triclinic AlGa2PAs2 [P1] by r²SCAN (remark: doubtful: it includes the strain energy of another functional's geometry) → ΔE_mix vs. P3m1 Ga3PAs2 and P3m1 Al3PAs2 2.551 meV per atom
monoclinic Al7Ga2P3As6 [Cm] by r²SCAN (remark: doubtful: it includes the strain energy of another functional's geometry) → ΔE_mix vs. P3m1 Ga3PAs2 and P3m1 Al3PAs2 4.393 meV per atom